With r2SCAN+rVV10 with HSE06 band edges, we obtain for interstitial B in In4AsP3 (P-43m) (an ordered alloy) (remark: a lower state may be missing) a transition level above valence band (+1/0) of 1.08 eV and a transition level below conduction band (+1/0) of 0.06 eV.

Calculations on the reaction Si-O + HF → Si-F + H-O of one molecule with one Si-O bond in organosilicate glass (SiCOH) with 25% of its bridges as Si-CH2-Si (Si32C16O48H32 model) (at one 1.62 Å bond picked as typical, with the attacked Si bonded to 4 O, and the leaving O to 2 Si at an angle of 144° to the bond) with r2SCAN+rVV10 (remark: not checked against measurements; the glass is a bond-switching model) yield an energy of the molecule beside the bond before it reacts (relative to the free gas and the empty glass) of -0.51 eV.

With r2SCAN, we obtain for an In atom (bonded to 6 O; to 5 O without the defect; 3.78 Å from the defect) at an O vacancy (charge +2; the missing O was bonded to 2 In and 1 Zn; nearest metals Zn at 2.0 Å, In at 2.4 Å, In at 2.6 Å, In at 3.1 Å and Zn at 3.1 Å) in amorphous In-Ga-Zn oxide (In:Ga:Zn = 4:2:3) (remark: such values missed their lab check, which had only other elements; a learned potential made the glass) a quadrupole coupling C_Q of ¹¹⁵In of -186 MHz and a field-gradient asymmetry η of 0.56.

With LAK on r2SCAN geometries, we obtain for an O atom (bonded to 2 In and 1 Ga; 3.50 Å from the defect) at an O vacancy (charge 0; the missing O was bonded to 1 In and 3 Ga; nearest metals Ga at 1.3 Å, In at 2.2 Å, Ga at 2.4 Å, Ga at 3.0 Å and In at 3.5 Å) in a-InGaO (In:Ga = 1:5) (remark: such values missed their lab check; a learned potential made the glass) a quadrupole coupling C_Q of ¹⁷O of 4.09 MHz.

With r2SCAN+rVV10, we obtain for the reaction Si-O + NH3 → Si-NH2 + H-O of one molecule with one Si-O bond in H-free amorphous silicon oxycarbide with 9 at.% C (Si42C10O64 model) (mean over 3 typical bonds) (remark: this method missed its lab check on reaction energies; the glass is a bond-switching model; at some sites the attacked bond doesn't fully break) a reaction energy (from the free gas and the empty glass, negative if favourable) of 0.90 eV.

With LDA on r2SCAN+rVV10 geometries, we obtain for a substrate-free TiO2 film (tetragonal rutile, P42/mnm) with (110) orientation and 4 layers of cations (bare) (remark: not checked against measurements; these methods wrongly put other TiO2 phases below rutile) an energy relative to the bulk rutile (P42/mnm) phase of 230.0 meV per cation.

With r2SCAN+rVV10, we obtain for the 4-formula-unit SrTiO3 perovskite supercell with 1 Zr substituted for Ti (stress-free, space group P1, pseudocubic axes a ≤ b ≤ c) (remark: not checked against measurements; its symmetry isn't settled; omits the quantum motion that keeps real SrTiO3 non-polar; includes local shifts around the defects) a mean polar displacement of Ti along a of 0.031 Å, a mean polar displacement of Ti along b of 0.032 Å and a mean polar displacement of Ti along c of 0.088 Å.

Calculations on bis(ethylcyclopentadienyl)ruthenium adsorbed on native oxide of tungsten, modeled as amorphous WO3 with 4.1 OH per nm² (1.46 nm² cell) with r2SCAN+rVV10 (remark: not checked against measurements; one patch of a glass that a learned potential made) yield a molecular adsorption energy (negative if bound) of -1.16 eV.

Calculations on the Al self-interstitial (Al_i) in orthorhombic Al6Re (Cmcm) with r2SCAN (remark: this method missed its lab check on diffusion in compounds) yield a migration barrier (along a) of 0.65 eV, an activation energy of diffusion, formation plus migration (along a, stoichiometric crystal at 300 °C) of 1.94 eV, a migration barrier (along b) of 0.65 eV, an activation energy of diffusion, formation plus migration (along b, stoichiometric crystal at 300 °C) of 1.94 eV, a migration barrier (along c) of 0.49 eV and an activation energy of diffusion, formation plus migration (along c, stoichiometric crystal at 300 °C) of 1.78 eV.

Calculations on the reaction O-H* + SnCl4 → O-SnCl3* + HCl on methylated amorphous SiO2 (a model of SiOCH), with 2.8 Si-CH3 and 1.4 OH per nm² (1.45 nm² cell) with r2SCAN+rVV10 (remark: one patch of a glass that a learned potential made; the slab may have a lower form) yield a Bader charge of the reacting O atom at the transition state of -1.45 e, a Bader charge of the reacting H atom at the transition state of 0.51 e, a Bader charge of the reacting Sn atom at the transition state of 2.20 e and a Bader charge of the reacting Cl atom at the transition state of -0.54 e.

With ωB97X-D3(BJ), we obtain for gaseous CF2Br (name: bromodifluoromethyl radical) a Hirshfeld charge on the C atom of 0.11 e, a Hirshfeld charge on each F atom of -0.06 e, a Hirshfeld charge on the Br atom of 0.01 e, a Hirshfeld spin population on the C atom of 0.63, a Hirshfeld spin population on each F atom of 0.10 and a Hirshfeld spin population on the Br atom of 0.16.

With PBEsol ΔSCF on r2SCAN+rVV10 geometries, we obtain for a Hf atom (in BCl2H5HfN3; bonded to 3 N, and to 4 N of the surface) of the adsorbed product of the step Hf-N-H* + BCl3 → Hf-N-BCl2* + HCl (earlier: HfCl4 binds at N-H and loses Cl as HCl, then NH3 replaces the grafted group's Cl with NH2, releasing HCl (three times)) on (0001)-oriented β-Si3N4 with surface concentrations of 6.0 × 10¹⁴ NH2/cm² and 6.0 × 10¹⁴ NH/cm² (coverage 0.67 per nm²) (remark: its lab check passed, but had no case like this; its calibration, in a metal, may not carry over; the product may have lower forms; less sure for a transition metal in a compound) a core-level Hf 4f7/2 binding energy (from the vacuum level of the adsorbate-free surface, calibrated to one measured line) of 19.08 eV.

With RPBE, we obtain for Sn at the bcc Mo Σ19 (116)[1-10] symmetric tilt boundary (one solute atom per 0.61 nm²) (remark: only its sign in r2SCAN was checked against measurements) a Rice-Wang change in the work of separation per solute atom (negative if embrittling) (solute left where the cleavage finds it) of -1.05 eV.

Calculations on Li substituting for Ni (Li_Ni) in B31 nickel monosilicide with PBEsol (remark: not checked against measurements) yield a change in formation energy at a hydrostatic volume change of -1.5% of 38 meV, a change in formation energy at a hydrostatic volume change of +1.5% of -44 meV, a change in formation energy at -2% biaxial strain in the (001) plane of 47 meV, a change in formation energy at +2% biaxial strain in the (001) plane of -91 meV, a change in formation energy at -1% strain under uniaxial stress along [100] of 9 meV and a change in formation energy at +1% strain under uniaxial stress along [100] of -13 meV.

With rev-vdW-DF2, we obtain for W(N(CH3)2)2 adsorbed on W(110) a net Bader charge on the adsorbate of -0.57 e, a work function change on adsorption (one adsorbate per 1.14 nm²) of -1.24 eV and a highest harmonic wavenumber of the adsorbate of 2990 cm-1.

Calculations on the scission of the B–O bond in the borosilicate glass model cluster B(OH)2-OSi(OH)3 by aqueous HF2⁻ (3 further explicit waters, etchant at 1 mol/L, associative path) with r2SCAN-D4/SMD//B3LYP-D4 (remark: this method missed its lab check) yield a Gibbs energy of the reactant complex relative to the separated reactants (25 °C) of -7.2 kJ/mol, a Gibbs energy of the first transition state relative to the separated reactants (B-F forms and H transfer, 25 °C) of 27.0 kJ/mol, a Gibbs energy of the first intermediate relative to the separated reactants (adduct, 25 °C) of -4.5 kJ/mol, a Gibbs energy of the second transition state relative to the separated reactants (H transfer, 25 °C) of 1.6 kJ/mol, a Gibbs energy of the second intermediate relative to the separated reactants (adduct, 25 °C) of -3.3 kJ/mol and a Gibbs energy of the third transition state relative to the separated reactants (B-O breaks and H transfer, 25 °C) of 24.2 kJ/mol.